amorphous In-Zn oxide (In:Zn = 1:2), O atom (bonded to 2 In and 2 Zn; 3.16 Å from the defect) at an O vacancy with one H 2.4 Å away (charge -1; as H on metal; the missing O was bonded to 2 In and 2 Zn; the metals nearest to the vacant site are In at 1.8 Å, Zn at 2.2 Å, In at 2.4 Å, Zn at 2.4 Å and Zn at 3.5 Å) / r2SCAN (remark: not checked against measurements; a learned potential made the glass; it may ionize in a larger cell; metals trap two of the electrons, and in HSE06 such forms are almost never as stable as charge +1; without the cell's charged background, about 0.2 eV higher per unit of positive charge; with the core hole its sign may differ) / initial-state chemical shift of the O 1s binding energy from its mean in the defect-free film: 0.43 eV / O 1s BE shift (initial state only, same atom, defective minus pristine): 0.17 eV
amorphous In-Ga-Zn oxide (In:Ga:Zn = 5:1:6), O atom (bonded to 1 In, 1 Ga and 1 Zn; 3.06 Å from the defect) at interstitial H (charge -1; as H on metal; nearest metals In at 1.8 Å, In at 1.9 Å, In at 2.8 Å, Ga at 3.1 Å and In at 3.5 Å) / r2SCAN (remark: not checked against measurements; a learned potential made the glass; usually not the lowest form at this charge; includes a lasting rearrangement of the glass; without the cell's charged background, about 0.2 eV higher per unit of positive charge; with the core hole its sign may differ) / initial-state chemical shift of the O 1s binding energy from its mean in the defect-free film: -0.51 eV / O 1s BE shift (initial state only, same atom, defective minus pristine): -0.30 eV
amorphous 2:3:1 indium-gallium-zinc oxide, O atom (bonded to 2 Ga and 1 Zn; 3.76 Å from the defect) at an O vacancy holding one H (charge +1; as H on metal; the missing O was bonded to 2 Ga and 1 Zn; nearest metals Ga at 1.7 Å, Zn at 2.2 Å, Ga at 2.2 Å, Zn at 2.8 Å and Ga at 3.2 Å) / r2SCAN (remark: not checked against measurements; a learned potential made the glass; includes a lasting rearrangement of the glass; without the cell's charged background, about 0.2 eV higher per unit of positive charge; with the core hole its sign may differ) / initial-state chemical shift of the O 1s binding energy from its mean in the defect-free film: 0.04 eV / O 1s BE shift (initial state only, same atom, defective minus pristine): 0.18 eV
gallium zinc oxide (amorphous, 1 Ga per 2 Zn), O atom (bonded to 1 Ga and 3 Zn; 3.19 Å from the defect) at an O vacancy (charge 0; the missing O was bonded to 4 Zn; nearest metals Zn at 1.7 Å, Zn at 1.8 Å, Zn at 2.0 Å, Zn at 3.1 Å and Zn at 3.3 Å) / r2SCAN (remark: not checked against measurements; a learned potential made the glass; with the core hole its sign may differ) / initial-state chemical shift of the O 1s binding energy from its mean in the defect-free film: 0.23 eV / O 1s BE shift (initial state only, same atom, defective minus pristine): -0.19 eV
amorphous 1:4:1 indium-gallium-zinc oxide, O atom (bonded to 3 Ga; 2.89 Å from the defect) at an O vacancy holding two H (charge +2; as one H on metal and a hydroxyl; the missing O was bonded to 2 Ga and 1 Zn; nearest metals Ga at 1.8 Å, Ga at 1.9 Å, Zn at 2.6 Å, Ga at 2.9 Å and Ga at 3.7 Å) / r2SCAN (remark: not checked against measurements; a learned potential made the glass; without the cell's charged background, about 0.2 eV higher per unit of positive charge; with the core hole its sign may differ) / initial-state chemical shift of the O 1s binding energy from its mean in the defect-free film: 0.52 eV / O 1s BE shift (initial state only, same atom, defective minus pristine): 0.03 eV
indium gallium oxide (amorphous, 1 In per 2 Ga), O atom (bonded to 1 In and 2 Ga; 2.87 Å from the defect) at an O vacancy (charge 0; the missing O was bonded to 3 Ga; nearest metals Ga at 1.5 Å, Ga at 1.5 Å, Ga at 2.4 Å, Ga at 3.0 Å and Ga at 3.0 Å) / r2SCAN (remark: not checked against measurements; a learned potential made the glass; with the core hole its sign may differ) / initial-state chemical shift of the O 1s binding energy from its mean in the defect-free film: -0.24 eV / O 1s BE shift (initial state only, same atom, defective minus pristine): -0.07 eV
amorphous Ga-Zn oxide (Ga:Zn = 5:1), O atom (bonded to 2 Ga and 1 Zn; to 2 Ga and 2 Zn without the defect; 2.49 Å from the defect) at an O vacancy holding one H (charge +1; as H on metal; the missing O was bonded to 3 Ga; nearest metals Ga at 1.6 Å, Ga at 2.0 Å, Ga at 3.0 Å, Ga at 3.1 Å and Zn at 3.3 Å) / r2SCAN (remark: not checked against measurements; a learned potential made the glass; includes a lasting rearrangement of the glass; without the cell's charged background, about 0.2 eV higher per unit of positive charge; with the core hole its sign may differ) / initial-state chemical shift of the O 1s binding energy from its mean in the defect-free film: -0.47 eV / O 1s BE shift (initial state only, same atom, defective minus pristine): -0.40 eV
indium gallium oxide (amorphous, 1 In per 1 Ga), O atom (bonded to 2 In and 1 Ga; 3.59 Å from the defect) at interstitial H (charge +1; as a hydroxyl; nearest metals Ga at 2.4 Å, Ga at 2.5 Å, Ga at 2.5 Å, Ga at 2.6 Å and In at 3.2 Å) / r2SCAN (remark: not checked against measurements; a learned potential made the glass; without the cell's charged background, about 0.2 eV higher per unit of positive charge; with the core hole its sign may differ) / initial-state chemical shift of the O 1s binding energy from its mean in the defect-free film: -0.25 eV / O 1s BE shift (initial state only, same atom, defective minus pristine): 0.08 eV
gallium zinc oxide (amorphous, 1 Ga per 1 Zn), O atom (of a hydroxyl; neighbours Zn at 1.91 Å (which has 4 O), Zn at 1.99 Å (3 O); H at 0.969 Å; 0.97 Å from the defect) at interstitial H (charge -1; as a hydroxyl; nearest metals Zn at 2.5 Å, Zn at 2.6 Å, Zn at 3.0 Å, Ga at 3.0 Å and Zn at 3.2 Å) / r2SCAN (remark: not checked against measurements; a learned potential made the glass; metals trap two of the electrons; without the cell's charged background, about 0.2 eV higher per unit of positive charge; with the core hole its sign may differ) / initial-state chemical shift of the O 1s binding energy from its mean in the defect-free film: 0.41 eV / O 1s BE shift (initial state only, same atom, defective minus pristine): 0.56 eV
amorphous In-Zn oxide (In:Zn = 1:3), O atom (neighbours Zn at 1.88 Å (which has 3 O), Zn at 1.95 Å (4 O), Zn at 1.99 Å (4 O), Zn at 2.00 Å (4 O); 3.8 Å from the defect) at an O vacancy with one H 3.4 Å away (charge -1; as H on metal; the missing O was bonded to 3 In and 1 Zn; the metals nearest to the vacant site are In at 1.7 Å, Zn at 2.0 Å, Zn at 2.2 Å, Zn at 2.7 Å and Zn at 3.0 Å) / r2SCAN (remark: not checked against measurements; a learned potential made the glass; it may ionize in a larger cell; metals trap two of the electrons, and in HSE06 such forms are almost never as stable as charge +1; without the cell's charged background, about 0.2 eV higher per unit of positive charge; with the core hole its sign may differ) / initial-state chemical shift of the O 1s binding energy from its mean in the defect-free film: 0.61 eV / O 1s BE shift (initial state only, same atom, defective minus pristine): 0.43 eV
indium zinc oxide (amorphous, 2 In per 1 Zn), O atom (bonded to 2 In and 2 Zn; 3.01 Å from the defect) at an O vacancy holding one H (charge -1; as H on metal; the missing O was bonded to 2 In and 2 Zn; nearest metals Zn at 1.8 Å, In at 1.8 Å, Zn at 2.3 Å, In at 2.3 Å and Zn at 3.3 Å) / r2SCAN (remark: not checked against measurements; a learned potential made the glass; the structure isn't a minimum in HSE06; it may ionize in a larger cell; metals trap two of the electrons, and in HSE06 such forms are almost never as stable as charge +1; without the cell's charged background, about 0.2 eV higher per unit of positive charge; with the core hole its sign may differ) / initial-state chemical shift of the O 1s binding energy from its mean in the defect-free film: 0.12 eV / O 1s BE shift (initial state only, same atom, defective minus pristine): 0.15 eV
amorphous In-Ga oxide (In:Ga = 1:5), O atom (bonded to 1 In and 2 Ga; 3.39 Å from the defect) (the lower in shift of 2 such) at interstitial H (charge -1; as a hydroxyl; nearest metals Ga at 2.6 Å, Ga at 2.6 Å, Ga at 2.7 Å, Ga at 2.8 Å and Ga at 3.0 Å) / r2SCAN (remark: not checked against measurements; a learned potential made the glass; metals trap two of the electrons, and in HSE06 such forms are almost never as stable as charge +1; includes a lasting rearrangement of the glass; without the cell's charged background, about 0.2 eV higher per unit of positive charge; with the core hole its sign may differ) / initial-state chemical shift of the O 1s binding energy from its mean in the defect-free film: -0.31 eV / O 1s BE shift (initial state only, same atom, defective minus pristine): 0.26 eV
amorphous Ga-Zn oxide (Ga:Zn = 1:5), O atom (bonded to 4 Zn; 2.73 Å from the defect) at an O vacancy with one H 2.6 Å away (charge -1; as H on metal; the missing O was bonded to 1 Ga and 2 Zn; the metals nearest to the vacant site are Zn at 1.4 Å, Zn at 1.5 Å, Zn at 1.8 Å, Ga at 2.5 Å and Zn at 2.9 Å) / r2SCAN (remark: not checked against measurements; a learned potential made the glass; it may ionize in a larger cell; metals trap two of the electrons, and in HSE06 such forms are almost never as stable as charge +1; without the cell's charged background, about 0.2 eV higher per unit of positive charge; with the core hole its sign may differ) / initial-state chemical shift of the O 1s binding energy from its mean in the defect-free film: -0.02 eV / O 1s BE shift (initial state only, same atom, defective minus pristine): -0.19 eV
amorphous Ga-Zn oxide (Ga:Zn = 2:1), O atom (bonded to 2 Ga and 1 Zn; 2.98 Å from the defect) at an O vacancy holding one H (charge +1; as H on metal; the missing O was bonded to 3 Ga; nearest metals Ga at 1.6 Å, Ga at 2.7 Å, Ga at 3.2 Å, Ga at 3.4 Å and Zn at 3.4 Å) / r2SCAN (remark: not checked against measurements; a learned potential made the glass; without the cell's charged background, about 0.2 eV higher per unit of positive charge; with the core hole its sign may differ) / initial-state chemical shift of the O 1s binding energy from its mean in the defect-free film: 0.11 eV / O 1s BE shift (initial state only, same atom, defective minus pristine): 0.13 eV
amorphous 3:2:1 indium-gallium-zinc oxide, O atom (bonded to 3 In and 1 Ga; 3.81 Å from the defect) at an O vacancy holding two H (charge 0; as two H on metals; the missing O was bonded to 2 In and 1 Ga; nearest metals Ga at 2.0 Å, In at 2.0 Å, In at 2.2 Å, Ga at 3.2 Å and Ga at 3.4 Å) / r2SCAN (remark: not checked against measurements; a learned potential made the glass; with the core hole its sign may differ) / initial-state chemical shift of the O 1s binding energy from its mean in the defect-free film: -0.23 eV / O 1s BE shift (initial state only, same atom, defective minus pristine): 0.04 eV
amorphous In-Ga-Zn oxide (In:Ga:Zn = 1:1:2), O atom (bonded to 1 In, 1 Ga and 2 Zn; 2.93 Å from the defect) at interstitial H (charge +1; as a hydroxyl; nearest metals Zn at 2.4 Å, In at 2.6 Å, In at 2.7 Å, Zn at 2.9 Å and Zn at 3.0 Å) / r2SCAN (remark: not checked against measurements; a learned potential made the glass; without the cell's charged background, about 0.2 eV higher per unit of positive charge; with the core hole its sign may differ) / initial-state chemical shift of the O 1s binding energy from its mean in the defect-free film: -0.33 eV / O 1s BE shift (initial state only, same atom, defective minus pristine): 0.06 eV